First-principles data

Q: What does DD-RSH-CAM give for a substitutional Si impurity at the Hf site (Si<sub>Hf</sub>) in ordered Hf<sub>0.5</sub>Zr<sub>0.5</sub>O<sub>2</sub> in P-1 (chemically ordered alloy) (remark: the carriers may be the host's own; a charge may not be stable; a further charge may be stable)?
A: The highest stable charge state is 4 e.

Q: What does DD-RSH-CAM give for Ta on Ge's site in alpha-GeTe in R3m (remark: spin-orbit coupling matters here, and is left out; less sure for a partly filled d or f shell; this method missed its lab check)?
A: The (+/0) donor level above the valence band is 0.19 eV and the (+/0) donor level below the conduction band is 0.36 eV.

Task: estimate the DFT (PBEsol) result for wurtzite GaN alloyed with Mg at 4.17% of the metal sites and O at 4.17% of the non-metal sites (no applied stress, one quasirandom Ga<sub>46</sub>Mg<sub>2</sub>N<sub>46</sub>O<sub>2</sub> supercell, lowest-energy route found for polarity inversion of 48 f.u., path unconstrained) (remark: not checked against measurements).
Answer: ferroelectric switching energy barrier 106.6 meV per formula unit

Q: What does HSE06 on r²SCAN geometries give for an O atom (bonded to 3 In; 3.26 Å from the defect) at interstitial H (charge -1; as a hydroxyl; nearest metals In at 2.7 Å, In at 2.7 Å, Ga at 2.9 Å, In at 3.0 Å and In at 3.0 Å) in amorphous InGaO_x (In/Ga = 1/1) (remark: such values missed their lab check; a learned potential made the glass; metals trap two of the electrons, and in HSE06 such forms are almost never as stable as charge +1)?
A: The ¹⁷O quadrupole coupling constant (C_Q) is 5.01 MHz.

Q: What does B2GP-PLYP-D3(BJ)//ωB97X-D3(BJ) give for dissociative electron attachment to gas-phase SF<sub>3</sub> yielding F⁻ and SF<sub>2</sub> (remark: not checked against measurements)?
A: The 0 K thermochemical threshold energy is -0.93 eV.

Task: estimate the ωB97M(2)//PBE0-D3(BJ) result for the gas-phase reaction Al(N(CH3)2)F2 → Al(CH3NCH2)F + HF (remark: not checked against measurements).
Answer: heat of reaction, ΔH, at 298 K 357.0 kJ/mol

Task: estimate the r2SCAN meta-GGA result for a substitutional O impurity at the As site (O<sub>As</sub>) in CuAu-I ordered In<sub>0.5</sub>Ga<sub>0.5</sub>As in P-4m2 (In and Ga in alternate (001) planes (the real alloy is mostly random), charge +1, Cs symmetry, local vibrational mode: the highest of 2, mainly a stretch of Ga-O).
Answer: harmonic ¹⁶O → ¹⁸O isotope shift for the defect O atom -23.5 cm^-1

Task: estimate the optB88-vdW//rev-vdW-DF2 result for AlH<sub>2</sub>F/RhAl(110) with mixed Al/Rh termination (remark: the same calculation in rev-vdW-DF2 missed its lab check).
Answer: adsorption energy E<sub>ads</sub> (negative = bound) -2.87 eV and formation energy, ΔE<sub>form</sub>, using solid Al, HF gas and H<sub>2</sub> gas as references -3.54 eV